We ran ωB97X-D3(BJ) on the transition state for the gas-phase ligand-exchange reaction Sn(CH₃)₄ + AlCl₃ → Sn(CH₃)₃Cl + Al(CH₃)Cl₂ (on the singlet potential energy surface) and found that its magnitude of the imaginary frequency is 127 cm-1, its Sn-Cl distance (additional bond between the two reactants) is 3.27 Å, its Sn-Cl Mayer bond order (additional bond between the two reactants) is 0.12 and its total Hirshfeld charge on the first reactant's atoms is 0.25 e.

We ran r²SCAN on HSE06 geometries on Sc on Hf's site next to Ta on Hf's site in HfO2 (Pca21) (charge +1, spin 1/2, about C1 symmetry, nucleus: O with 1 Sc at 2.15 Å and 2 Hf at 2.24 Å, with the most spin) (remark: the electron may be partly the host's own) and found that its quadrupole coupling eQVzz/h of ¹⁷O is -11.7 MHz and its net spin on the atom (in its Voronoi cell) is 0.711 electrons.

When Fe at an interstitial site in zinc(II) selenide (ZnSe) (q = +1, spin state 2S = 3) is calculated with DFT-PBEsol, the distance from Fe to Zn (the 3 nearest Zn) is 2.58 Å, the stretching force constant between Fe and Zn (the 3 nearest Zn) is 2.5 eV/Å², the distance from Fe to Zn (the 4th nearest Zn) is 2.63 Å, the stretching force constant between Fe and Zn (the 4th nearest Zn) is 2.3 eV/Å², the distance from Fe to Se (the 3 nearest Se) is 2.72 Å and the stretching force constant between Fe and Se (the 3 nearest Se) is 0.6 eV/Å².

We ran DFT-r2SCAN on O at an interstitial site in zirconium mononitride (ZrN) (No. 225) (energetically preferred site, O with 4 Zr and 4 N neighbors) and found that its vibrational energy ħω of O in the fixed host (lowest of three modes) is 81 meV, its vibrational energy ħω of O in the fixed host (middle of three modes) is 81 meV and its vibrational energy ħω of O in the fixed host (highest of three modes) is 81 meV.

We ran rev-vdW-DF2//r²SCAN+rVV10 on the ligand transfer F* + TiCl4 → Cl* + TiFCl3, which hands Cl to a top Sc atom (originally bonded to 5 F; already with 2 Cl in place of as many F) on 5-coordinated surface site of ScF$_{3}$ (100) (1.62 nm² surface cell) (remark: not checked against measurements; other bonds change too) and found that its reaction energy (from the separated reactants to the separated products) is -0.20 eV, its reaction energy (from the separated reactants to the adsorbed products, before desorption) is -0.60 eV and its desorption energy of the gaseous product is 0.40 eV.

We ran DFT-r2SCAN on an O atom (neighbours Ga at 1.88 Å (which has 4 O), Zn at 1.97 Å (4 O), Zn at 2.01 Å (3 O), Zn at 2.03 Å (4 O); 3.19 Å from the defect) at an O vacancy (charge +2; the missing O was bonded to 2 Ga and 1 Zn; nearest metals Zn at 2.3 Å, Ga at 2.9 Å, Ga at 2.9 Å, Zn at 3.0 Å and Zn at 3.2 Å) in amorphous Ga-Zn oxide (Ga:Zn = 1:5) (remark: not checked against measurements; a learned potential made the glass; includes a lasting rearrangement of the glass; without the cell's charged background, about 0.2 eV higher per unit of positive charge; with the core hole its sign may differ) and found that its initial-state O 1s binding-energy shift (relative to its element's mean in the defect-free film) is 0.41 eV and its initial-state O 1s binding-energy shift (relative to the same atom without the defect) is 0.85 eV.

We ran rev-vdW-DF2 on an ordered monolayer of the phosphonic acid C12H27O3P (R-PO(OH)2 → RPO3H* + H*, R = dodecyl, H* on a surface anion) on bare GaN(10-10) (4.06 molecules per nm², 2 per cell) (remark: not checked against measurements; protons moved, so the layer isn't quite the equation's product) and found that its reaction energy per molecule (from the uncoated surface and the gas, negative if favourable) is -5.18 eV and its reaction energy per area (from the uncoated surface and the gas, negative if favourable) is -21.0 eV/nm².

When a slab model of the orthorhombic Pca21 ZrO$_{2}$ (111) surface (free-standing, 5 cation layers) (P ∥ c, 4 H$_{2}$O(ads) per face, 46 Å² cell) is calculated with r²SCAN+rVV10 (remark: not checked against measurements), the mean Bader charge of H2O bound to no cations (at the polarization's negative face) is -0.01 e.

When Rh substituting for In in ordered In$_{0.5}$Al$_{0.5}$P (No. 115) is calculated with DFT-HSE06, the emission width at 300 K (hole capture at charge -1) is 0.25 eV.

We ran r²SCAN+rVV10 on H at the coherent interface of Cu(111) with two sheets of h-BN (one solute atom per 0.66 nm², matched at 1:1 surface cells, rotated by 0°, BN strained by 0.7% and 0.7%) (remark: not checked against measurements; an idealized interface, with no sites tried inside the BN; may not be fully relaxed) and found that its free-surface segregation energy from an interstitial site in bulk Cu (negative if bound) (solute on the Cu fracture surface) is -0.77 eV.

We ran DD-r²SCAN on a defect pair of substitutional Bi and substitutional Bi in silicon (Si) (total magnetization (μB): 1 for q = +1, 0 for q = 0) (remark: one charge is never the lowest (negative U); it has rearranged away from the named sites; the pair isn't bound at some charges; one vibration describes it poorly; such values missed their lab check) and found that its Huang Rhys factor (charge +1, from the geometry of charge 0) is 53, its effective phonon energy (charge +1, along the +1/0 configuration coordinate) is 7 meV, its effective phonon energy (charge 0, along the +1/0 configuration coordinate) is 8 meV and its emission width at 0 K (hole capture at charge 0) is 0.09 eV.

We ran r²SCAN+rVV10 on r²SCAN geometries on an extra Rh atom in hydrogenated amorphous silicon, with 10% H (Fermi level at mid-gap) (remark: not checked against measurements; a learned potential made the glass; no lower charge was tried) and found that its most stable charge state is -1 e.